At the PBE+D3(BJ) level, a (11$\bar{2}$0)-oriented surface of CdZnO$_{2}$ [R3m] (thickness t = 6.7 Å) shows an electron affinity of 4.60 eV.

At the DFT-PBEsol level, a (11$\bar{2}$0)-oriented surface of LiYS$_{2}$ [R$\bar{3}$m] (thickness t = 3.9 Å) shows a calculated smallest direct gap of 3.043 eV.